Computed values

Task: estimate the r²SCAN result for TiBaP$_2$S$_8$ in P$\bar{3}$.
Answer: volume per atom 22.2 Å³/atom

Task: estimate the r²SCAN result for TiIrZn2 in Pmmn.
Answer: volume per atom 14.2 Å³/atom

Task: estimate the r2SCAN+U result for PtFeO$_2$ in R$\bar{3}$m.
Answer: volume per atom 11.6 Å³/atom

Q: What does r²SCAN give for AgZr$_2$Sc in Pmma?
A: The volume per atom is 21.8 Å³/atom.

Q: What does r²SCAN give for ZrMoC2 in R-3m?
A: The volume per atom is 11.5 Å³/atom.

Q: What does r²SCAN give for CaYPd4Sn2 in P-6m2?
A: The volume per atom is 20.4 Å³/atom.

Q: What does r²SCAN give for CoZn2 in Cmcm?
A: The volume per atom is 12.4 Å³/atom.

Q: What does r²SCAN give for Pt$_3$Y$_4$Si in Pmm2?
A: The volume per atom is 22.3 Å³/atom.